Simulation summary

MnRhCoSi (F-43m) was studied in r²SCAN, where its elastic constant C12 equals 177.7 GPa, its elastic constant C44 equals 122.4 GPa, its largest spin moment on one atom equals 3.534 μB, its orbital moment of the most magnetic element equals 0.016 μB, its Poisson's ratio (Hill average) equals 0.311 and its longitudinal speed of sound in a polycrystal equals 6.476 km/s.
HfFeSb (P63mc) was studied in AM05+SOC, where its density of states within about 0.2 eV of the Fermi level equals 0.729 states/eV per atom, its largest spin moment on one atom equals 0.953 μB and its largest orbital moment on one atom, in size equals 0.050 μB.
FeBi2F8 (C2/m) (biaxially strained by +0.5% in the (001) plane) was studied in HSE, where its lattice constant a equals 10.04 Å, its lattice constant b equals 7.377 Å, its lattice constant c equals 4.756 Å, its density equals 6.290 g/cm³, its mean distance to the nearest neighbour equals 2.107 Å and its shortest distance from Bi to its first shell of neighbours equals 2.135 Å.
Within vdW-DF-cx, Hf4AgIn3 (I4/mmm) (remark: doubtful: it includes the strain energy of another functional's geometry) is found to have a formation energy of -0.16 eV per atom.
PdAl2F8 (C2/m) was studied in HSE (remark: doubtful: a missing or small moment may come from starting with too little spin, or none), where its calculated smallest direct gap equals 2.253 eV.
CsMg2Cd2As3 (Pmmm) was studied in PET-MAD-S 1.6+D3(BJ) (machine-learned potential), where its volume equals 26.5 Å³ per atom.
Ga4Se3S2 (C2/m) was studied in r²SCAN, where its density equals 5.274 g/cm³, its mean distance to the nearest neighbour equals 2.509 Å, its lattice constant a equals 12.52 Å, its lattice constant b equals 3.690 Å, its lattice constant c equals 9.169 Å and its β of the conventional cell equals 120.4 °.
CrCo2Te4 (C2/m) was studied in v2-sregTM, where its density of states within about 0.2 eV of the Fermi level equals 0.372 states/eV per atom, its spin polarisation near the Fermi level equals 70.80 % and its largest spin moment on one atom equals 2.961 μB.
ZnCdHg3S2Te3 (Pm) (biaxially strained by -1% in the (001) plane) was studied in Stillinger-Weber (force field), where its energy relative to the unstrained cell equals 1.400 meV/atom and its mean in-plane stress, positive in tension equals -0.775 GPa.
V2TiTa2C5 (R3m) was studied in r²SCAN (remark: doubtful), where its density of states within about 0.2 eV of the Fermi level equals 0.319 states/eV per atom.
Within HSE, Y3AuIn5 (P-62m) is found to have a bulk modulus of 69 GPa.
CAsF5N2OS2 (P2_1/c) was studied in r2SCAN+D3(BJ), where its calculated band gap equals 3.02 eV.
Ca4ZnCu5In2 (Amm2) (at the lattice parameters of Ca4ZnCu5Al2) was studied in HISS, where its density of states within about 0.4 eV of the Fermi level equals 0.323 states/eV per atom.
NiAu3In (I4mm) (biaxially strained by -2% in the (100) plane) was studied in AM05, where its density of states within about 0.2 eV of the Fermi level equals 0.558 states/eV per atom.
KRhF6 (R-3) ((10-10) in-plane biaxial strain of +2%, no out-of-plane cell relaxation) was studied in GGA-PBEsol, where its density of states within about 0.2 eV of the Fermi level equals 0.848 states/eV per atom, its spin polarisation near the Fermi level equals -99.98 %, its largest spin moment on one atom equals 1.164 μB, its energy relative to the unstrained cell equals 0.135 meV/atom and its mean in-plane stress, positive in tension equals 0.601 GPa.
Within GGA-PBEsol, Ag2AlTlS4 (I-4) is found to have a volume of 22.7 Å³ per atom.